Calculated properties

According to r²SCAN+rVV10, SrPdIn6 [P4/mmm] has a ρ_calc of 7.17 g/cm³, a decomposition energy (negative if stable) of 7 meV atom⁻¹, an atomisation energy per atom of 3.20 eV atom⁻¹ and a density of states at the Fermi energy of 0.30 per eV per atom. According to r²SCAN+rVV10, SrCdBiH [P4/nmm] has an absolute Raman efficiency of the dominant line at wavenumbers greater than 50 cm⁻¹ of 9165.6 10⁻⁹ per cm and steradian, a Raman efficiency summed over all non-longitudinal modes above 50 cm⁻¹ of 18887.9 10⁻⁹ per cm and steradian, an area fraction of the strongest peak in the Raman spectrum of 49 % and a maximum phonon frequency ω_max at the Gamma point (no NAC) of 771 cm⁻¹.